First-principles data

When decomposition of adsorbed CHCCH to adsorbed CHC and adsorbed CH on the Rh(111) surface is calculated with r2SCAN+rVV10//rev-vdW-DF2 (remark: the same calculation in rev-vdW-DF2 missed its lab check; the slab's lower magnetic state isn't used), the activation barrier from the adsorbed reactant is 1.23 eV. When Sr-site In (In_{Sr}) in cubic SrTiO3 is calculated with HSE, the distance from the In atom to its nearest neighbour, O (charge +1) is 2.26 Å, the displacement of the In atom from the lattice site (charge +1) is 0.46 Å, the distance from the In atom to its nearest neighbour, O (charge -1) is 2.80 Å and the displacement of the In atom from the lattice site (charge -1) is 0.01 Å. We ran r2SCAN+rVV10 on the reaction Si-Si + NH3 → Si-NH2 + H-Si of one molecule with one Si-Si bond in Si40C44H60 model of a-SiC:H at 42 at% H (at one 2.47 Å bond picked for a low transition state, with the attacked Si bonded to 3 C and 1 Si, and the leaving Si to 3 C and 1 Si at angles of 101°, 110° and 119° to the bond, in the product) (remark: the glass is a bond-switching model) and found that its Bader charge of the attacked Si is 2.83 e, its Bader charge of the leaving Si is 2.70 e, its Bader charge of the molecule's N is -1.61 e and its Bader charge of the transferred H is -0.69 e. We ran r²SCAN on the Σ35 (513)[11-2] symmetric tilt grain boundary in fcc Al (remark: this method missed its lab check) and found that its grain boundary energy is 0.581 J/m² and its excess volume per area is 0.38 Å. When the etch step *Hf + *NH2 + HCl(g) → *Hf-Cl + NH3(g) (HCl turning NH2 into NH3) on aminated monoclinic HfO2(001) surface carrying 3.8 μ-NH2 and 3.8 μ-OH groups per nm² (1.06 nm² cell) is calculated with rev-vdW-DF2//r2SCAN+rVV10 (remark: not checked against measurements; the surface is metastable, as it has a lower form), the adsorption energy before reaction (negative if bound) is -0.30 eV, the reaction energy (from the separated reactants to the separated products) is -0.22 eV, the reaction energy (from the separated reactants to the separated products, at the best site found) is -0.54 eV and the reaction energy (from the separated reactants to the adsorbed products, before desorption) is -1.28 eV. We ran DD-RSH-CAM on interstitial Pd in α-GeTe (R3m) and found that its distance from the Pd atom to its nearest neighbour, Ge (charge 0) is 2.54 Å. When solid Al(C3H9As)Br3 (C3H9As has SMILES C[As](C)C) (molecular crystal, space group P21/m, 2 formula units per primitive cell, hypothetical packing copied from the Ga analogue) is calculated with rev-vdW-DF2, the mean Al-Br bond length is 2.310 Å, the mean Al-As bond length is 2.503 Å, the shortest intermolecular Br-H contact is 2.80 Å, the shortest intermolecular Br-C contact is 3.80 Å, the shortest intermolecular H-H contact is 2.72 Å and the shortest intermolecular Br-Al contact is 4.32 Å. We ran LAK on r2SCAN geometries on an O atom (bonded to 3 In; 2.94 Å from the defect) at an O vacancy (charge 0; the missing O was bonded to 3 In and 1 Zn; nearest metals Zn at 1.7 Å, In at 1.8 Å, In at 2.6 Å, In at 3.1 Å and In at 3.3 Å) in amorphous InGaZnO4 generated with a cooling rate of 3 K/ps (remark: such values missed their lab check; a learned potential made the glass) and found that its quadrupole coupling C_Q of ¹⁷O is 3.43 MHz. When the reaction NiI2* → NiI* + I* on Si-terminated NiSi2(111) is calculated with RPBE//rev-vdW-DF2, the activation barrier from the adsorbed reactant is 0.19 eV. We ran r²SCAN on an In atom (bonded to 5 O; 3.86 Å from the defect) at interstitial H (charge +1; as a hydroxyl; nearest metals Ga at 2.3 Å, Ga at 2.3 Å, Zn at 2.7 Å, In at 2.8 Å and Zn at 3.0 Å) in amorphous In-Ga-Zn oxide (In:Ga:Zn = 2:1:2) (remark: not checked against measurements; a learned potential made the glass; without the cell's charged background, about 0.2 eV higher per unit of positive charge; with the core hole its sign may differ) and found that its initial-state In 1s binding-energy shift (relative to its element's mean in the defect-free film) is 0.19 eV and its initial-state In 1s binding-energy shift (relative to the same atom without the defect) is -0.08 eV. When Ge-site Cu (Cu_{Ge}) in rutile GeO2 (charge -1, spin 1, about D2h symmetry, nucleus: O with 3 Ge at 1.87 to 1.91 Å, 4.43 Å from the atom with the most spin, mean of 8 alike) is calculated with r2SCAN on HSE06 geometries, the quadrupole coupling eQVzz/h of ¹⁷O is 7.95 MHz and the net spin on the atom (in its Voronoi cell) is 0.008 electrons. We ran rev-vdW-DF2 on Cu in place of one Ir atom 2.3 Å below the Al/Ir-terminated IrAl(110) surface and found that its height of Cu above the clean surface's top atoms is -2.25 Å, its displacement of Cu from the lattice site is 0.09 Å, its distance from Cu to the nearest Al is 2.60 Å, its distance from Cu to the nearest Ir is 2.90 Å, its Bader charge of Cu is -0.44 e and its largest displacement of a host atom is 0.08 Å. When the gas-phase dissociation Si(O)Me⁺ → SiMe + O⁺ is calculated with ωB97M-V//ωB97X-D3(BJ) (remark: not checked against measurements), the dissociation energy at 0 K is 11.77 eV. When one impact of a neutral 50 eV Ar atom on clean Cu(111) surface (incident along the normal, on a line that passes 0.71 Å from Cu at the top and 1.90 Å from Cu at the top, slab at 0 K, depths below the host's highest atom, negative above it) is calculated with r2SCAN molecular dynamics (remark: one trajectory, not a mean), the gain in potential energy (at 0.6 fs) is -0.03 eV, the gain in potential energy (at 4.6 fs) is -0.02 eV, the gain in potential energy (at 8.7 fs) is 0.14 eV, the gain in potential energy (at 12.8 fs) is 1.03 eV, the gain in potential energy (at 17.7 fs) is 9.39 eV and the gain in potential energy (at 20.7 fs) is 23.87 eV. We ran optB88-vdW//rev-vdW-DF2 on SiH3SiH2SiH2 adsorbed on Ni-terminated δ-Ni2Si(100) (axes b < a < c) (remark: the same calculation in rev-vdW-DF2 missed its lab check; an adsorbate has partly split) and found that its formation energy (against SiH4(g) and H2(g)) is -3.29 eV. We ran r2SCAN-D4//ωB97X-D3(BJ) on the gas-phase dissociation SiH2(nBu) → SiH2 + nBu (remark: not checked against measurements) and found that its bond dissociation energy at 0 K is 2.74 eV. When the band of the bend of H bonded to two Si (the lower in wavenumber of 2 such; one mode per cell) at the reacting site after the step Cl* + H* → HCl(g) (with both atoms from the first of two neighbouring top atoms that aren't dimerised (SiH-Cl and SiH-H); each site atom also has an outer H) on otherwise H-passivated Si(001)-(2×1) surface (2.4 nm² cell) is calculated with GGA-PBEsol (remark: not checked against measurements; the product may have lower forms; rough, from few k-points), the infrared intensity (per cell, summed over both in-plane directions) is 68 km/mol. We ran r²SCAN on an H atom (of a hydroxyl; nearest O at 0.990 and 1.88 Å; its O has In at 2.26 Å (which has 6 O), In at 2.32 Å (5 O), In at 2.41 Å (6 O)) at interstitial H (charge +1; as a hydroxyl; nearest metals In at 2.6 Å, In at 2.7 Å, In at 2.9 Å, In at 3.0 Å and In at 3.2 Å) in amorphous indium zinc oxide with an atomic In:Zn ratio of 5:1 (remark: such values missed their lab check, which had only other elements; a learned potential made the glass) and found that its quadrupole coupling C_Q of ²H is 0.225 MHz and its field-gradient asymmetry η is 0.09. We ran PBE0-D3(BJ)//ωB97X-D3(BJ) on the gas-phase dissociative ionization e⁻ + SiMe2(OMe)2 → SiMe(OMe)2⁺ + CH3 + 2 e⁻ (remark: not checked against measurements) and found that its thermochemical threshold energy at 0 K is 9.92 eV. When the etch step *Al + *NH2 + HF(g) + H2O(g) → *Al-F + H2O(g) + NH3(g) (HF turning NH2 into NH3, with H2O as the proton's relay) on AlN(10-10) facet whose top Al atoms each carry one NH2 and whose top N atoms each carry one H (0.93 nm² cell) is calculated with transition-state theory on r2SCAN+rVV10 (remark: not checked against measurements), the log10 of the rate constant of crossing the barrier in s⁻¹ (from an intermediate, 25 °C) is 6.8, the log10 of the rate constant of crossing the barrier in s⁻¹ (from an intermediate, 250 °C) is 9.4 and the log10 of the rate constant of crossing the barrier in s⁻¹ (from an intermediate, 600 °C) is 10.8. We ran r2SCAN+rVV10 with PBEsol's Born charges and ε∞ on Al-substituted rutile TiO2 (8-f.u. supercell, 2 Al_Ti, 1 oxygen vacancy) (lowest arrangement found, (001) film at -2% biaxial strain, space group Cm, the ideal rutile cell's axes a ≤ b, single domain at 0 K and fixed strain) (remark: this method missed its lab check; undoped rutile TiO2 comes out much too soft) and found that its lowest principal static permittivity is 27.3, its middle principal static permittivity is 36.9 and its highest principal static permittivity is 63.3. We ran G0W0 from r2SCAN + r2SCAN relaxation energies on P-site Sn (Sn_{P}) in zinc blende GaP (F-43m) (remark: not converged with the cell's size; not checked against measurements) and found that its transition level above valence band (+1/0) is 0.38 eV and its transition level above valence band (0/-1) is 0.74 eV. As measured, GaP (F-43m) has a defect level below the conduction band of 0.072 eV (for Sn, donor). When Rh on Zr's site in amorphous Ni50Zr50 (mean over sites) is calculated with RPBE on r2SCAN geometries (remark: not checked against measurements; a learned potential made the glass; only 1 site gave a value; sites were chosen for an easy hop of the host's atom), the binding energy to a neighbouring Zr vacancy (positive if they attract) is -0.20 eV and the barrier to hop into a neighbouring Zr vacancy is 0.72 eV. When O/Co(0001) at 0.25 ML coverage is calculated with r2SCAN+rVV10 (remark: the added element's arrangement is assumed), the work function is 5.63 eV.